Compound  Symmetry  Case  Theory  Remark  Result
Ca3SrZn  Cm, #8  neutral Ca vacancy (site 3 of 6), 30 atoms/cell  r²SCAN+SOC  -  mean density of states in a window of roughly ±0.4 eV centred on E_F 1.050 states/eV per atom
BiMnNbO5  P1, #1  Cd-for-Bi substitution, 1/4 substitution  r²SCAN  doubtful: two programs disagree under PBEsol  substitutional energy 0.4 eV
Cu3Ni  I4/mmm, #139  (100) facet, film 8.9 angstroms in thickness  HISS  -  mean density of states in a window of roughly ±0.2 eV centred on E_F 0.219 states/eV per atom
TiSi3C4  P3m1  -  PBEsol  -  bulk modulus 206 GPa
BaAl2Si2  I4/mmm  (101) surface, 16.0 Å film  PBEsol  -  mean density of states in a window of roughly ±0.2 eV centred on E_F 0.288 states/eV per atom
CoO3Pd  R-3, #148  -  r²SCAN+rVV10  doubtful: a missing or small moment may come from starting with too little spin, or none  mean density of states in a window of roughly ±0.4 eV centred on E_F 0.662 states/eV per atom
YZrB4  P6/mmm  (11-20) surface, 9.6 Å film  LDA  -  mean density of states in a window of roughly ±0.2 eV centred on E_F 0.376 states/eV per atom
CuZn6Zr2  P-3m1, #164  -  PBEsol  -  formation energy -0.2 eV atom⁻¹
Rb2H2Te  C2/c  (010) surface, 5.9 Å film  LDA  -  ionization potential (IP) 3.5 eV
IrNi2Sb6  P-31m  (11-20) surface, 13.3 Å film  HISS  -  E_vac − E_F 4.9 eV
silicon monoselenide  Cmc21, #36  two-dimensional (2D) nanosheet, 2-layer slab  vdW-DF-cx  -  ionization potential (IP) 5.0 eV
CaZnAsCl  -  sheet  HSE06  -  CBM depth below vacuum 3.5 eV
CaI6Sr2  -  neutral Sr vacancy in a sheet, 45-atom supercell, referenced to the pure elements  r²SCAN+D3(BJ)-ATM  doubtful: it includes the strain energy of another functional's geometry  formation energy E_f 8.0 eV
Ni2Pt5Si  Pbam, #55  -  r²SCAN+rVV10  -  mean density of states in a window of roughly ±0.4 eV centred on E_F 0.713 states/eV per atom; electron spin polarization in an energy window around E_F -44.69 %; maximum local spin moment 0.989 μB
Nb2W2STe7  P3m1  Cl substituting for S, 1 in 4  r²SCAN+rVV10  -  mean density of states in a window of roughly ±0.4 eV centred on E_F 0.478 states/eV per atom
Pb5S2SeTe2  Imm2, #44  -  SevenNet-0 (machine-learned potential)  without LO-TO splitting  ω_max(Γ) 179 cm⁻¹